Simulation summary

the Fd-3m germanium host with tin impurities at 3.12% occupancy of the Ge site (1.4×10²¹ cm⁻³) (periodic array of neutral dopants, at the undoped r2SCAN lattice, no spin-orbit coupling, conduction band edge taken at L) was studied in HSE06 on r2SCAN geometries (remark: this method missed its lab check; the band edge that is followed isn't the host's outermost in this method), where its calculated E_g(doped) − E_g(undoped), taken between host-like band edges equals 0.001 eV. CoF₂ surface species on a CoSi₂(111) slab with silicon termination was studied in optB88-vdW//rev-vdW-DF2 (remark: the same calculation in rev-vdW-DF2 missed its lab check; some starts fell apart, so it may be short-lived), where its E_ads (negative if bound) equals -2.98 eV and its E_form (ref. Co(s), HF(g), H₂(g)) equals -0.74 eV. A surface Ru atom (bonded to 9 Ru, and to C of the adsorbate; level with the adsorbate-free surface's top heavy atom; one of 3 alike) beside reacted Hf(MeCp)2Me(OMe) (split into C13H17HfO (on Ru) and CH3 (on Ru)) on bare Ru(0001) (coverage 0.63 per nm²) was studied in r2SCAN ΔSCF on r2SCAN+rVV10 geometries (remark: its lab check passed, but had no case like this; other products may be lower), where its Ru 3d5/2 core-level binding energy relative to E_F (calibrated against one experimental peak) equals 279.70 eV, its Ru 3d5/2 chemical shift referenced to the substrate's own Ru 3d5/2 line equals -0.29 eV, its Ru 3d5/2 CLS in the initial-state approximation, relative to the substrate peak equals -0.23 eV and its final-state component of the Ru 3d5/2 CLS (referenced to the substrate line) equals -0.06 eV. Within transition-state theory on r2SCAN+rVV10, the reaction O-H* + MoO2Cl2 → O-MoO2Cl* + HCl at a full inhibitor layer of (dimethylamino)trimethylsilane (bound by SiMe3(NMe2) + H* → SiC3H9* + C2H7N; 2.5 per nm²) on amorphous HfO2 with 6.7 OH per nm² (1.19 nm² cell, gas at 10 Pa) (remark: not checked against measurements; an unconfirmed saddle; one patch of a glass that a learned potential made; with estimated vibrations) is found to have a log10 of the net rate per site in s⁻¹ at 250 °C, for this reaction in the absence of competing ones of 2.2, a log10 of the net rate per site in s⁻¹ at 400 °C, for this reaction in the absence of competing ones of 1.5 and a log10 of the net rate per site in s⁻¹ at 550 °C, for this reaction in the absence of competing ones of 1.2. C₂H₄NO₂⁻ binding to [Cu(C₂H₄NO₂)(H₂O)₄]⁺ in water to give [Cu(C₂H₄NO₂)₂(H₂O)] with release of 3 H₂O (ligand, in any protonation state: glycinate) was studied in r2SCAN-D4/SMD//B3LYP-D4 with no outer waters (remark: the same calculation in ωB97M-V/SMD missed its lab check; the method's mean absolute error on like measurements is 8.8 log units), where its log10 of the stability constant at 25 °C equals 16.9. the gas-phase reaction Al(NMe2)(OiPr)2 → Al(OiPr)2 + NMe2 was studied in a collision-limit estimate on PBE0-D3(BJ) (remark: not checked against measurements), where its upper limit of log10 k∞ (k∞ in s⁻¹) at 200 °C equals -20.3, its upper limit of log10 k∞ (k∞ in s⁻¹) at 300 °C equals -13.3 and its upper limit of log10 k∞ (k∞ in s⁻¹) at 400 °C equals -8.3. Al on Si's site next to As on Si's site in alpha-quartz SiO2 (P3221) (charge +1, spin 1/2, about C1 symmetry, nucleus: O with 2 Si at 1.59 to 1.63 Å, 2.58 Å from the atom with the most spin) was studied in HSE06 (remark: HSE06, which gave the structure, may spread the hole too far), where its ¹⁷O A-tensor eigenvalue of smallest magnitude equals 10.9 MHz, its ¹⁷O A-tensor eigenvalue of intermediate magnitude equals 11.1 MHz, its ¹⁷O principal hyperfine coupling constant (largest in magnitude) equals -30.3 MHz and its core-polarisation term of the isotropic ¹⁷O HFCC equals 11.4 MHz. An O atom (neighbours Zn at 1.90 Å (which has 4 O), In at 2.10 Å (6 O), In at 2.16 Å (6 O)) in amorphous InGaZnO_x (In/Ga/Zn molar ratio 5/1/6) (defect-free, quenched sample 2, 1 eV broadening, energy scale calibrated to ZnO's measured peak) was studied in r2SCAN with a full core hole (remark: not checked against measurements; a learned potential made the glass), where its maximum cross-section σ_max of the 1st of 2 O K-edge absorption peaks equals 1.12 Mb and its O K-edge absorption cross section at the 2nd of 2 peaks equals 0.82 Mb.